DFT results

InGaSe2 in R3m | DFT-LDA (remark: doubtful: the gap is so narrow that the bands may be inverted) | me*: 0.06 mₑ
half-Heusler HfNiSi | DFT (PBE) | me*: 0.65 mₑ
yttrium niobate in P2_1 | vdW-DF-C09 | me*: 1.44 mₑ
Cd9Zn2HgS12 in Cm | DFT-LDA | me*: 0.10 mₑ
ordered Sn0.5Ge0.5S2 in P2/m, nanosheet, 2-layer stack | DFT-LDA | me*: 0.38 mₑ
B4PN3 in P-43m | PW91 | me*: 0.39 mₑ
K3TaNb2O9 in Amm2 | DFT (PBEsol) | me*: 0.45 mₑ
ordered Ba0.5Sr0.5Hf0.25Zr0.75O3 in P4mm | DFT (PBEsol) | me*: 0.48 mₑ
ordered Zn0.5Cd0.5S0.5Se0.25Te0.25 in Pm | r2SCAN meta-GGA | me*: 0.14 mₑ
Al6P2NAs3 in P31m | DFT (PBE) | me*: 0.17 mₑ
Cd3ZnTeSSe2 in Cm | DFT-LDA | me*: 0.06 mₑ
ordered Mg0.5Cd0.25Zn0.25S in P3m1 | RPBE | me*: 0.21 mₑ